Calculated properties

hydroxylated (-111) face of monoclinic-phase ZrO2 bearing 4.5 bridging OH groups per square nanometer, surface Zr atom (bonded to 6 O, and to N of the adsorbate; 1.1 Å below the adsorbate-free surface's top heavy atom) beside intact adsorbed Zr(NMe2)4, surface coverage 0.75 nm⁻²
functional: r2SCAN on r2SCAN+rVV10 geometries
remark: a bond of the surface opens
initial-state Bader charge of Zr (no core hole): 2.66 e
Q_Bader of Zr (final state, incl. core-hole charge): 2.66 e